Calculated properties

| Compound | Space group | System | Theory | Result |
|---|---|---|---|---|
| MgCdPb2O4 | I4mm | - | r2SCAN+rVV10 | lattice constant a 5.760 Å; lattice constant c 25.34 Å; density 7.288 g/cm³; mean distance to the nearest neighbour 2.175 Å; shortest distance from Pb to its first shell of neighbours 2.332 Å; longest distance from Pb to its first shell of neighbours 2.347 Å |
| Sc₂SnHfO₆ | R-3 | at 3 GPa | PBE0+D3(BJ) | calculated band gap 4.30 eV |
| Zn₄Se₃Te | Cm | - | GGA-PBEsol | volume 23.6 Å³ per atom |
| Zn₆GaSb | P-6m2 | - | GGA-PBE | energy of formation 0.12 eV per atom |
| GaInBi₂ | P3m1 | - | DFT-LDA | energy of formation 0.06 eV per atom |
| Ni₄GeSi₃ | Pm | - | GGA-PBEsol | lowest optical phonon at the zone centre (negative if imaginary) 137.7 cm⁻¹ |
| HfGeSi₂O₈ | P3m1 | - | GGA-PBEsol | hole mass (harmonic mean over directions) 2.003 m_e |
| Ti3CN2 | C2/m | - | r²SCAN | energy of formation -1.70 eV per atom |